First-principles data

amorphous InGaZnO4, In atom (neighbours O at 2.11, 2.16, 2.22 and 2.27 Å; nearest metal In at 3.14 Å; 2.07 Å from the defect) with the most spin in its sphere at an O vacancy (charge +1; the missing O was bonded to 2 In and 2 Zn; nearest metals In at 2.1 Å, Zn at 2.4 Å, In at 2.4 Å, Zn at 2.8 Å and Zn at 3.8 Å)
functional: LAK on r2SCAN geometries
remark: not checked against measurements; a learned potential made the glass; it may ionize in a larger cell; the isotropic part lacks core polarization; this form is never the stable one in HSE06
isotropic hyperfine interaction with the indium-115 nucleus: 4455 MHz
smallest-magnitude eigenvalue of the In-115 hyperfine matrix: 4401 MHz
intermediate-magnitude principal value of the ¹¹⁵In hyperfine tensor: 4407 MHz
¹¹⁵In hyperfine interaction along the principal axis of strongest coupling: 4557 MHz

amorphous In-Ga oxide (In:Ga = 1:5), In atom (neighbours O at 2.10, 2.11, 2.17, 2.18, 2.23 and 2.64 Å; nearest metal In at 3.24 Å; 3.74 Å from the defect) at an O vacancy holding one H (charge 0; as H on metal; the missing O was bonded to 1 In and 2 Ga; nearest metals Ga at 1.8 Å, Ga at 2.0 Å, In at 2.1 Å, Ga at 3.6 Å and Ga at 3.6 Å)
functional: r2SCAN meta-GGA
remark: not checked against measurements; a learned potential made the glass; it may ionize in a larger cell; this method's Ga and In couplings were 30 to 70% too small in two measured radicals; the isotropic part lacks core polarization; this form is never the stable one in HSE06
isotropic hyperfine interaction with the indium-115 nucleus: 139 MHz
smallest-magnitude eigenvalue of the In-115 hyperfine matrix: 137 MHz
intermediate-magnitude principal value of the ¹¹⁵In hyperfine tensor: 137 MHz
¹¹⁵In hyperfine interaction along the principal axis of strongest coupling: 143 MHz